DFT results

Cu2GeSe3 in Cmc21 was studied in MS-PBEl (remark: doubtful: the gap is so narrow that the bands may be crossed or inverted), where its calculated smallest direct gap equals 0.114 eV. Measurements on Cu2GeSe3 (Imm2) find a band gap of 0.78 eV (direct).